First-principles data

compound; space group; system; theory; result
Co3Ni; P63/mmc; (10-10) surface, 8.5 Å film; DFT-r2SCAN; "density of states within about 0.2 eV of the Fermi level 0.680 states/eV per atom; spin polarisation near the Fermi level -68.65 %; largest spin moment on one atom 1.985 μB"
HgCdO2; R-3m; -; SevenNet-l3i5 (machine-learned potential); formation energy -0.69 eV/atom
Si2Se; -; substitutional S on the Se site (SSe) in a sheet, 1 of 16 replaced; HISS; "calculated widest gap near the Fermi level 1.035 eV; calculated gap between filled and empty levels 1.035 eV"
TiHfSi2O8; Cm; neutral O vacancy (VO) (site 2 of 8), 36 atoms/cell; DFT-r2SCAN; largest shift of a host atom 0.776 Å
Co2WGe2; Fmmm; -; PBEsol+DMFT; "largest lasting moment of a d shell in the paramagnet 0.193 μB; largest instantaneous moment of a d shell 1.367 μB; mass enhancement of the quasiparticles 1.272"
Ni2Co5; C2/m; (001)-oriented surface, 5.4 Å slab; AM05; "density of states within about 0.2 eV of the Fermi level 1.378 states/eV per atom; spin polarisation near the Fermi level -77.02 %; largest spin moment on one atom 1.959 μB"
V6Ga2CN; C2/m; -; PBEsol+DMFT; calculated band gap 0.00 eV
MgCoPd6; P4/mmm; Ni substituting for Pd (next to 4 Mg and 8 Pd), 1 in 24; DFT-PBEsol; "density of states within about 0.4 eV of the Fermi level 1.116 states/eV per atom; spin polarisation near the Fermi level -37.39 %; net spin moment of the cell 13.64 μB; largest spin moment on one atom 2.069 μB"
Ag2ScSr; P4/mmm; substitutional Mg on the Ag site (MgAg), 1 of 16 replaced; DFT-PBEsol; density of states within about 0.4 eV of the Fermi level 0.801 states/eV per atom
Al2Cs2As2O9; P-1; substitutional Sn on the As site (SnAs), 1 of 8 replaced; PET-OMat-S (machine-learned potential); substitution energy 1.67 eV
Ca3Zn2Ge4; C2/m; -; DFT-PBEsol; density of states within about 0.2 eV of the Fermi level 0.208 states/eV per atom
Y4CS3; I4/mmm; N substituting for S (site 1 of 2), 1 in 12; DFT-HSE06; density of states within about 0.4 eV of the Fermi level 0.227 states/eV per atom